DFT results

Calculations on the (110) surface of Si [Ia-3] (4.7 Å film, hydrogen-capped) with rSCAN yield an E$_{vac}$ − E$_{VBM}$ of 5.28 eV.
When bulk ZrO2 (monoclinic, P21/c) is measured, the band gap is 5.83 eV (direct). With HSE06@PBE, we obtain for the (001) surface of monoclinic ZrO2 [P21/c] (10.3 Å film) a computed bandgap of 5.45 eV.
With DFT (r2SCAN), we obtain for the (001) Ge2 Ni1 Pd2 Ru1 surface [P-4m2, #115] (6.4-Å-thick slab) a mean density of states in a window of roughly ±0.2 eV centred on E$_{F}$ of 1.035 states/eV per atom.
With r2SCAN+D3(BJ)-ATM, we obtain for a neutral vacancy on the Se sublattice (site 5 of 6) in Pt3 S2 Se6 Sn1 [P3m1, #156] (calculated in a cell of 36 atoms) a mean density of states in a window of roughly ±0.4 eV centred on E$_{F}$ of 0.177 states/eV per atom.